Computed values

With r²SCAN, we obtain for Zr$_{2}$MnS$_{4}$ (space group Fd-3m) (antiferromagnetic order between adjacent (001) planes) (remark: doubtful: it includes the strain energy of another functional's geometry) an energy relative to the ferromagnetic start of 21.26 meV per Mn atom.
Calculations on Mn$_{3}$Al$_{2}$B$_{2}$ (space group Cmmm) (spin-paired calculation) with vdW-DF-cx (remark: doubtful: it includes the strain energy of another functional's geometry) yield an energy relative to the ferromagnetic start of 50.69 meV per Mn atom.
With r²SCAN, we obtain for Nb$_{2}$MnSe$_{4}$ (space group C2/m) (spin-paired calculation) (remark: doubtful: it includes the strain energy of another functional's geometry) an energy relative to the ferromagnetic start of 2042 meV per Mn atom.
Calculations on Na2MnSnO4 (space group P2/m) (no spin) with r2SCAN-L (remark: doubtful: it includes the strain energy of another functional's geometry) yield an energy relative to the ferromagnetic start of 1715 meV per Mn atom.
With LAK, we obtain for Na$_{2}$MnTeO$_{6}$ (space group R3) (spin-paired calculation) (remark: doubtful: it includes the strain energy of another functional's geometry) an energy relative to the ferromagnetic start of 2817 meV per Mn atom.
Calculations on Li$_{5}$MnPt$_{6}$ (space group Immm) (antiferromagnetic order between adjacent (001) planes) with r²SCAN (remark: doubtful: it includes the strain energy of another functional's geometry) yield an energy relative to the ferromagnetic start of 15.42 meV per Mn atom.
With BEEF-vdW, we obtain for MgMn2Hg2Te5 (space group Cm) (no spin) (remark: doubtful: it includes the strain energy of another functional's geometry) an energy relative to the ferromagnetic start of 1938 meV per Mn atom.
With BLYP, we obtain for NaMnSi$_{2}$O$_{6}$ (space group C2/c) (antiferromagnetic order between adjacent (001) planes) (remark: doubtful: it includes the strain energy of another functional's geometry) an energy relative to the ferromagnetic start of -6.04 meV per Mn atom.